First-principles data

| Formula | Space group | Case | Method | Zero-phonon line (ZPL) for hole capture at q = -2 [eV] | Relaxation energy for hole capture in charge state -2 [eV] | Mean phonon energy ħω for hole capture at q = -2 [meV] | Huang–Rhys factor (lower bound) for hole capture in the -2 charge state | Classical NMP hole-capture barrier (initial charge state -2) [eV] | PL peak position for radiative hole capture by the -2 charge state [eV] |
|---|---|---|---|---|---|---|---|---|---|
| wurtzite gallium monoarsenide | P6$_3$mc | $\mathrm{Ga_{As}}$ | r2SCAN with HSE06 band edges | 0.72 | 0.14 | 25 | 5.8 | 0.58 | 0.58 |